Calculated properties

Task: estimate the scalar-relativistic MP2 result for the isolated neutral Nb–Lu diatomic system (b = 0 trajectory on the lowest electronic state found, as a function of relative translational energy) (remark: not checked against measurements; far from CCSD(T), as second order isn't enough).
Answer: minimum approach distance at an energy of 10 eV 1.580 Å

Q: What does scalar-relativistic ωB97M-V give for the isolated neutral O–La diatomic system (b = 0 trajectory on the lowest electronic state found, as a function of relative translational energy) (remark: not checked against measurements)?
A: The minimum approach distance at an energy of 1 eV is 1.337 Å, the minimum approach distance at an energy of 3 eV is 1.307 Å, the minimum approach distance at an energy of 10 eV is 1.228 Å, the minimum approach distance at an energy of 30 eV is 1.099 Å, the minimum approach distance at an energy of 100 eV is 0.910 Å and the minimum approach distance at an energy of 300 eV is 0.699 Å.